Simulation summary

Task: estimate the isotropic Eliashberg theory in PBEsol result for trigonal SrAl2H2 [P-3m1, trigonal].
Answer: isotropic Migdal–Eliashberg critical temperature 0.0 K

Task: estimate the isotropic Eliashberg theory in PBEsol result for cubic LiTaRu2 [Fm-3m, cubic].
Answer: isotropic Migdal–Eliashberg critical temperature 1.4 K